First-principles data

Calculations on CdZnC4N4S4 [I-4] (+2.4% strain along [001], no Poisson relaxation) with PBE yield a harmonic mean of the directional hole effective masses of 5.744 m₀.
Calculations on W3MoSe8 [P-6m2] (+1% uniaxial strain along [11-20]) with GFN1-xTB (tight binding) yield a harmonic mean of the directional hole effective masses of 0.771 m₀, a strain energy Es of 0.935 meV per atom and a σ (uniaxial, tension positive) of 1.552 GPa.